crystal; system; functional; result
P21/c Hf₀.₅Zr₀.₅O₂ with 6.25% of the cations replaced by C; fully relaxed, single Hf₁₅Zr₁₅C₂O₆₄ SQS; r2SCAN+rVV10; "average Born effective charge of C 2.67 e; average Born effective charge of Hf 5.13 e; average Born effective charge of Zr 5.21 e; average Born effective charge of O -2.51 e"
P21/c ZrO₂ with 6.25% of the cations replaced by C; fully relaxed, single Zr₃₀C₂O₆₄ SQS; r2SCAN+rVV10; "average Born effective charge of C 2.68 e; average Born effective charge of Zr 5.26 e; average Born effective charge of O -2.55 e"
wurtzite AlN with 2.08% Hf on the cation sublattice and 2.08% C on the anion sublattice; fully relaxed, single Al₄₇HfCN₄₇ SQS; r2SCAN+rVV10; "mean Z*_⊥(C), perpendicular to c -2.39 e; mean Born dynamical charge of C along [0001] or [001] (c axis) -3.26 e"